HSE06 gives neutral Al on the Pt site (4-fold site) in Al4CuPt3Ca2 (P-4m2) (30-atom cell) a density of states within about 0.4 eV of the Fermi energy of 0.385 states/eV per atom.

r2SCAN gives In2ZnPd3 (P4/mmm) a density of states within about 0.4 eV of the Fermi energy of 0.351 states/eV per atom.

r2SCAN gives an Al-for-Mg substitution in In3Hf2Mg (Cmmm) (1 in 6) a density of states within about 0.4 eV of the Fermi energy of 0.362 states/eV per atom.

HISS predicts that a Zr-for-Hf substitution in ordered Hf0.5Ti0.5NiGe2 (P4mm) (1 in 4) has a density of states within about 0.4 eV of the Fermi energy of 0.437 states/eV per atom.

PBEsol gives a Zn-for-Ga substitution (site 3 of 3) in Ga6Ni6Hf (C2/m) (1 in 12) a density of states within about 0.4 eV of the Fermi energy of 0.585 states/eV per atom.

LDA predicts that InAu3 (Pm-3m) (remark: doubtful) has a density of states within about 0.4 eV of the Fermi energy of 0.355 states/eV per atom.

PBEsol predicts that Co4Rh3Ru5Mo4 (Fmm2) has a density of states within about 0.4 eV of the Fermi energy of 0.878 states/eV per atom, a Hill shear modulus of 172.1 GPa, an E_Hill of 435.0 GPa, a frequency of the highest optical mode at Γ in the computed cell of 268.6 cm-1, an alloy formation enthalpy from the Pmm2 parent compounds MoRu2Co and MoRh2Co of -12.15 meV atom⁻¹ and a Hill-averaged Poisson ratio of 0.264.

HSE06 gives Ga substituting for Al in ScAl2Si (P4/mmm) (1 in 16) a density of states within about 0.4 eV of the Fermi energy of 0.324 states/eV per atom.

HSE12s predicts that Y8CN3 (R-3m) has a density of states within about 0.4 eV of the Fermi energy of 0.545 states/eV per atom.

BEEF-vdW gives Mo3VHf2Si3 (Amm2) a density of states within about 0.4 eV of the Fermi energy of 0.833 states/eV per atom and an alloy formation enthalpy from the P-62m parent compounds HfMoSi and VMoSi of 25.29 meV atom⁻¹.

PBEsol gives Nb substituting for W in WCrFe (Imma) (1 in 12) a density of states within about 0.4 eV of the Fermi energy of 1.203 states/eV per atom.

r2SCAN+D3(BJ) gives In3Se4 (R-3m) (remark: doubtful) a density of states within about 0.4 eV of the Fermi energy of 0.192 states/eV per atom.

r2SCAN gives a Pt-for-Mo substitution (site 2 of 2) in molybdenum mononitride (MoN) (P6_3/mmc) (1 in 16) a density of states within about 0.4 eV of the Fermi energy of 0.400 states/eV per atom.

mBEEF predicts that a neutral Te vacancy in CsTe2O6 (Fd-3m) (36-atom cell) has a density of states within about 0.4 eV of the Fermi energy of 0.539 states/eV per atom.

TM gives Pt2Rh (I4/mmm) a density of states within about 0.4 eV of the Fermi energy of 1.600 states/eV per atom.

HSE06 gives Pb3Zr5 (P6_3/mcm) a density of states within about 0.4 eV of the Fermi energy of 0.480 states/eV per atom.

HSE06 predicts that a neutral In vacancy in indium bismuthide (InBi) (Cmce) (32-atom cell) has a density of states within about 0.4 eV of the Fermi energy of 0.478 states/eV per atom.

r2SCAN predicts that a Nb-for-Zr substitution in Co3Zr2Si4 (P2_1/c) (1 in 8) has a density of states within about 0.4 eV of the Fermi energy of 0.496 states/eV per atom.

v2-sregTM gives a Co-for-Fe substitution (next to 8 Fe and 4 Ni) in NiPt2Fe6Mn (P4mm) (16.7% Co) a density of states within about 0.4 eV of the Fermi energy of 0.859 states/eV per atom, a DOS spin polarization near EF of -27.58 %, a cell spin magnetic moment of 17.04 Bohr magnetons and a largest local magnetic moment (spin contribution) of 2.947 Bohr magnetons.

r2SCAN gives ZrTi2CrN4 (R3m) a density of states within about 0.4 eV of the Fermi energy of 0.325 states/eV per atom, a DOS spin polarization near EF of -10.45 % and a largest local magnetic moment (spin contribution) of 2.394 Bohr magnetons.

PBEsol gives a neutral W vacancy in WTa2N3 (P-6m2) (24-atom cell) a density of states within about 0.4 eV of the Fermi energy of 0.282 states/eV per atom.

PBEsol gives MgZrRuRh (P4mm) a density of states within about 0.4 eV of the Fermi energy of 0.489 states/eV per atom.

r2SCAN+rVV10 predicts that neutral H at an interstitial site in Cu11NiLa (P-1) (26-atom cell) has a density of states within about 0.4 eV of the Fermi energy of 0.352 states/eV per atom.

HSE06 gives a Ca-for-Ba substitution in Nb5Ba2O9 (P4/mmm) (1 in 4) a density of states within about 0.4 eV of the Fermi energy of 0.111 states/eV per atom.